Simulation summary

a-SiO2 with a surface OH coverage of 4.1 per nm², bis(ethylcyclopentadienyl)ruthenium adsorbed on a full inhibitor layer of 2,2,6,6-tetramethyl-3,5-heptanedione (enol) (bound by Hthd + OH* → C11H19O2* + H2O; 1.4 per nm²), supercell area 1.45 nm², p_gas = 10 Pa by transition-state theory on r²SCAN+rVV10 (remark: not checked against measurements; one patch of a glass that a learned potential made; the reference layer relaxed to a lower form; the slab has a lower form; with estimated vibrations) => log10 of the equilibrium fractional coverage of the molecular (non-dissociated) precursor state at 250 °C, ignoring its reactions -7.0
polar orthorhombic HfO2 (space group 29) with cation-site Ni at 6.25% and compensating O vacancies on 3.12% of the O sublattice, fully relaxed, single Hf30Ni2O62 SQS by r²SCAN+rVV10 => mean Z* of Ni 2.14 e, mean Z* of Hf 5.16 e, mean Z* of O -2.57 e
single W adatom on Pt_1ML/W(110) (pseudomorphic) by RPBE (remark: not checked against measurements; the added element's arrangement is assumed) => lowest-barrier direction's hop activation energy 1.204 eV, exchange diffusion barrier with a surface atom 0.532 eV
aqueous Si–Si bond cleavage in Si(SiH3)(OH)2-SiH3 (a cluster model of silicon) by H2O with the assistance of HF, reactants plus 3 explicit H2O, etchant conc. 1 M, direct non-adduct route by ωB97M-V/SMD//B3LYP-D4 (remark: this method missed its lab check) => Gibbs free energy barrier at 25 °C (largest rise from the reactants or any preceding minimum) 99.2 kJ/mol, log10(k_Eyring/s⁻¹) per bond at 25 °C with 1 mol/L etchant -4.6, base-10 logarithm of the second-order rate constant per bond in L/(mol·s) from the Eyring equation at 25 °C and infinite dilution -4.6